Relaxed structures from a DFT study of an ordered monolayer of the phosphonic acid C12H27O3P (R-PO(OH)2 → RPO3H* + H*, R = dodecyl, H* on a surface anion) on bare rutile SnO2(110)

They can include metastable forms, forms that only their symmetry keeps from distorting, and reference structures, such as a clean host or a free molecule. Many lattices were held, and may come from another functional. Learned potentials proposed many of the starting structures, and made any amorphous part.

A slab (12 C, 27 H, 35 O, 1 P and 16 Sn atoms), relaxed in rev-vdW-DF2 with the first 24 atoms held:
91
Lattice="5.2423 3.6658 0 -3.8451 5.4987 0 0 0 54" pbc="T T F"
O 0.697 4.582 1
O 3.318 6.415 1
Sn -0.614 3.666 2.164
Sn 2.007 5.498 2.164
O 0.594 1.937 2.285
O 3.216 3.77 2.285
O -1.823 5.394 2.286
O 0.799 7.226 2.286
Sn 2.619 1.833 2.57
Sn 5.24 3.666 2.57
O 0.697 4.582 3.616
O 3.318 6.415 3.616
O 2.619 1.833 4.556
O 5.24 3.666 4.556
Sn 0.696 4.582 5.634
Sn 3.317 6.415 5.634
O 0.139 2.589 5.745
O 2.76 4.421 5.745
O -1.367 4.743 5.744
O 1.254 6.576 5.744
Sn 1.308 0.917 5.898
Sn 3.93 2.749 5.898
O 2.619 1.833 7.166
O 5.24 3.666 7.166
O 0.705 4.591 7.78
O 3.302 6.411 7.78
Sn -0.615 3.665 9.089
Sn 2.006 5.498 9.139
Sn 0.003 0.003 9.243
Sn 2.612 1.828 9.241
O 0.561 1.982 9.165
O 3.186 3.811 9.216
O -1.792 5.348 9.163
O 0.826 7.185 9.219
O -1.906 2.77 10.461
O 0.673 4.563 10.461
O 2.571 1.799 11.299
O -3.8 5.519 11.302
O 2.769 4.411 12.396
O 1.249 6.572 12.442
Sn 3.923 2.748 12.527
Sn 0.716 4.561 12.555
Sn 3.322 6.393 12.555
O 0.141 2.575 12.663
O -1.348 4.714 12.678
Sn -2.524 6.391 12.686
O 2.632 1.898 13.954
O 5.163 3.669 13.958
O 0.975 4.706 14.605
O 3.081 6.239 14.61
H -0.583 7.063 14.696
H 1.416 8.474 14.7
P 1.731 5.878 15.323
O 0.824 7.114 15.452
H 3.272 3.577 16.278
H -0.254 1.719 16.419
C 2.113 5.289 16.975
C 3.25 4.274 17.132
H -3.247 4.957 17.086
C -0.612 1.24 17.349
H 1.153 4.867 17.319
H 2.298 6.189 17.587
H -1.599 6.816 17.551
C -3.448 5.712 17.868
H 3.02 3.652 18.016
H -0.71 2.051 18.1
H -0.876 4.551 18.177
C -2.132 6.299 18.372
H 1.322 8.822 18.703
C -1.224 5.23 18.982
H 1.497 1.574 19.137
H 0.534 6.485 19.067
H 1.133 3.985 19.447
H -1.814 4.598 19.673
C -0.02 5.795 19.733
H 2.745 5.838 19.946
C 0.93 4.714 20.255
H 3.342 3.413 20.486
H -0.376 6.416 20.578
H -0.208 1.567 20.713
C 2.26 5.268 20.763
H 0.43 4.138 21.057
C 3.228 4.196 21.262
H 1.86 8.384 21.411
C -0.637 1.09 21.614
H 2.073 5.999 21.573
H 2.795 3.686 22.145
C -3.516 5.531 22.143
H -0.752 1.9 22.36
H -2.521 5.956 22.355
H 1.35 8.742 23.074

A slab (12 C, 27 H, 35 O, 1 P and 16 Sn atoms), relaxed in rev-vdW-DF2 with the first 24 atoms held:
91
Lattice="5.2423 3.6658 0 -3.8451 5.4987 0 0 0 54" pbc="T T F"
O 0.697 4.582 1
O 3.318 6.415 1
Sn -0.614 3.666 2.164
Sn 2.007 5.498 2.164
O 0.594 1.937 2.285
O 3.216 3.77 2.285
O -1.823 5.394 2.286
O 0.799 7.226 2.286
Sn 2.619 1.833 2.57
Sn 5.24 3.666 2.57
O 0.697 4.582 3.616
O 3.318 6.415 3.616
O 2.619 1.833 4.556
O 5.24 3.666 4.556
Sn 0.696 4.582 5.634
Sn 3.317 6.415 5.634
O 0.139 2.589 5.745
O 2.76 4.421 5.745
O -1.367 4.743 5.744
O 1.254 6.576 5.744
Sn 1.308 0.917 5.898
Sn 3.93 2.749 5.898
O 2.619 1.833 7.166
O 5.24 3.666 7.166
O -1.915 2.758 7.777
O 0.682 4.577 7.778
Sn -0.618 3.664 9.135
Sn 2.007 5.5 9.084
Sn 2.624 1.836 9.244
O 0.566 1.979 9.214
Sn 5.231 3.663 9.244
O 3.181 3.815 9.163
O -1.797 5.353 9.221
O 0.829 7.182 9.169
O 0.717 4.601 10.45
O 3.294 6.394 10.459
O 5.184 3.64 11.302
O -1.181 7.359 11.307
O 0.148 2.581 12.397
O -1.38 4.741 12.428
Sn 1.3 0.917 12.527
Sn 0.698 4.569 12.529
Sn -1.905 2.731 12.56
O 2.761 4.411 12.668
O 1.276 6.555 12.663
Sn 0.096 8.228 12.694
O 0.023 0.062 13.963
O 2.54 1.831 13.967
O -1.64 2.88 14.617
O 0.442 4.453 14.56
H -3.202 5.231 14.713
H -1.201 6.647 14.713
P -0.867 4.046 15.324
O -1.788 5.263 15.512
H 0.211 2.426 16.669
H 1.595 4.572 16.756
C -0.23 3.414 16.894
H -0.446 6.111 17.285
C 0.818 4.36 17.512
H 1.875 6.967 17.503
H -1.083 3.252 17.575
C 0.232 5.672 18.038
H 3.828 2.926 18.254
H 1.322 3.828 18.338
C 1.29 6.709 18.407
H -2.969 5.708 18.556
H -0.401 5.461 18.921
C 0.675 7.977 18.996
H 2.008 6.276 19.133
H -1.034 1.559 19.419
C -3.547 5.359 19.433
H 1.353 2.357 19.882
H 0.049 7.701 19.866
C -0.353 1.052 20.131
H -2.813 4.892 20.119
H -0.693 3.747 20.465
C 0.645 2.068 20.682
H 1.612 4.675 20.86
H 4.247 4.352 20.956
C -0.028 3.32 21.242
H -0.426 6.038 21.444
H 1.259 1.591 21.471
C 0.95 4.398 21.704
H 1.88 7.041 21.793
H -0.691 3.036 22.082
C 0.255 5.655 22.227
H 1.615 3.987 22.489
C 1.232 6.756 22.637
H 0.707 7.663 22.978
H -0.391 5.386 23.084
H 1.888 6.42 23.457

A slab (32 O and 16 Sn atoms), relaxed in rev-vdW-DF2 with the first 24 atoms held:
48
Lattice="-6.4663 3.6658 0 -5.2423 -3.6658 0 0 0 54" pbc="T T F"
O -7.167 -0.917 1
O -4.546 0.916 1
Sn -5.856 0 2.164
Sn -3.235 1.833 2.164
O -4.648 -1.729 2.285
O -9.686 -0.105 2.286
O -2.027 0.104 2.285
O -7.065 1.728 2.286
Sn -2.623 -1.833 2.57
Sn -0.002 0 2.57
O -7.167 -0.917 3.616
O -4.546 0.916 3.616
O -2.624 -1.833 4.556
O -0.003 0 4.556
Sn -7.167 -0.917 5.634
Sn -4.546 0.916 5.634
O -5.103 -1.077 5.745
O -9.231 -0.756 5.744
O -2.482 0.756 5.745
O -6.61 1.077 5.744
Sn -3.934 -2.749 5.898
Sn -1.313 -0.916 5.898
O -2.623 -1.833 7.166
O -0.002 0 7.166
O -7.171 -0.909 7.743
O -4.55 0.924 7.743
Sn -8.48 -1.827 9.026
Sn -5.859 0.005 9.026
O -4.689 -1.668 9.173
O -9.65 -0.154 9.185
O -2.068 0.165 9.173
O -7.029 1.679 9.185
Sn -5.248 -3.66 9.295
Sn -2.626 -1.827 9.295
O -7.166 -0.915 10.39
O -4.545 0.918 10.39
O -5.254 -3.649 11.343
O -2.632 -1.815 11.343
Sn -7.17 -0.907 12.395
Sn -4.549 0.926 12.395
O -5.144 -1.014 12.713
O -9.198 -0.797 12.687
O -2.524 0.82 12.719
O -6.577 1.035 12.695
Sn -3.937 -2.739 12.815
Sn -1.316 -0.906 12.819
O -5.242 -3.661 14.012
O -2.622 -1.83 14.012
